When SrRuNiO6 (#149) is calculated with SevenNet-l3i5 (machine-learned potential) (remark: without LO-TO splitting), the highest-frequency Γ mode without LO–TO splitting is 664 cm⁻¹.

When FrAsH (C2/m) is calculated with PET-MAD-S 1.6 (machine-learned potential) (remark: doubtful: it relaxed to a cell whose proportions differ from the given one's by over 8%; without LO-TO splitting), the highest-frequency Γ mode without LO–TO splitting is 2031 cm⁻¹.

We ran GGA-PBEsol on ZrNiAuAl (#164) (remark: without LO-TO splitting) and found that its highest-frequency Γ mode without LO–TO splitting is 326 cm⁻¹.

We ran PET-OMat-S (machine-learned potential) on Pt2NiAgAl6 (#156) (remark: without LO-TO splitting) and found that its highest-frequency Γ mode without LO–TO splitting is 368 cm⁻¹.

When Cs2GeSeTe (#11) is calculated with SevenNet-0 (machine-learned potential) (remark: without LO-TO splitting), the highest-frequency Γ mode without LO–TO splitting is 250 cm⁻¹.

When Cd4ZnS4Te (#44) is calculated with PET-OMat-S (machine-learned potential) (remark: without LO-TO splitting), the highest-frequency Γ mode without LO–TO splitting is 274 cm⁻¹.

We ran PET-MAD-S 1.6 (machine-learned potential) on BaCdOPo (P63mc) (remark: without LO-TO splitting) and found that its highest-frequency Γ mode without LO–TO splitting is 489 cm⁻¹.

When HfV2P (#63) is calculated with GGA-PBEsol (remark: without LO-TO splitting), the highest-frequency Γ mode without LO–TO splitting is 462 cm⁻¹.

We ran GGA-PBEsol on BaSrPt (F-43m) (remark: without LO-TO splitting) and found that its highest-frequency Γ mode without LO–TO splitting is 114 cm⁻¹.

We ran EAM (force field) on Fe4CoAl2 (#166) (remark: without LO-TO splitting) and found that its highest-frequency Γ mode without LO–TO splitting is 317 cm⁻¹.

We ran GGA-PBEsol on RuIr2Co2 (#166) (remark: without LO-TO splitting) and found that its highest-frequency Γ mode without LO–TO splitting is 266 cm⁻¹.

We ran MACE-MPA-0 (machine-learned potential) on Li2MgTiO4 (#119) (remark: without LO-TO splitting) and found that its highest-frequency Γ mode without LO–TO splitting is 572 cm⁻¹.

When Ti3MoRu2 (P4/mmm) is calculated with PET-OMat-S (machine-learned potential) (remark: without LO-TO splitting), the highest-frequency Γ mode without LO–TO splitting is 332 cm⁻¹.

When AgCuAl3 (#107) is calculated with GGA-PBEsol (remark: without LO-TO splitting), the highest-frequency Γ mode without LO–TO splitting is 264 cm⁻¹.

We ran MACE-MPA-0 (machine-learned potential) on NbMoN (#156) (remark: without LO-TO splitting) and found that its highest-frequency Γ mode without LO–TO splitting is 495 cm⁻¹.

When LaCuIn3 (#107) is calculated with GGA-PBEsol (remark: without LO-TO splitting), the highest-frequency Γ mode without LO–TO splitting is 222 cm⁻¹.